DFT results

harmonic transition-state theory on r2SCAN+rVV10//rev-vdW-DF2 gives the reaction MoO2F* → MoO2* + F* on Mo(321) (remark: the same calculation in rev-vdW-DF2 missed its lab check on barriers) a lg(k_fwd/s⁻¹) at 200 °C of 10.4, a lg(k_fwd/s⁻¹) at 300 °C of 10.8, a lg(k_fwd/s⁻¹) at 400 °C of 11.0 and a log10 kb (s⁻¹ per site, unit coverages) at 300 °C of 1.3.
harmonic transition-state theory on r2SCAN+rVV10//rev-vdW-DF2 predicts that the reaction RuCp2* → Ru(Cp)* + (Cp)* on Ru(0001) (remark: the same calculation in rev-vdW-DF2 missed its lab check on barriers; the saddle is mainly another motion than the bond's breaking) has a lg(k_fwd/s⁻¹) at 200 °C of 0.2, a lg(k_fwd/s⁻¹) at 300 °C of 2.4, a lg(k_fwd/s⁻¹) at 400 °C of 3.9, a log10 kb (s⁻¹ per site, unit coverages) at 300 °C of -19.5 and a log10 of the reactive sticking probability at 300 °C of -0.9.